Simulation summary

PET-OMat-S (machine-learned potential) gives Rh$_3$Pd$_3$Zn$_3$In$_2$Ga (space group Cmm2, no. 35) (remark: doubtful: the cell and its end members may not have kept one structure) an energy of mixing from RhPdZnGa and RhPdZnIn in the P4mm structure of 15.02 meV/atom.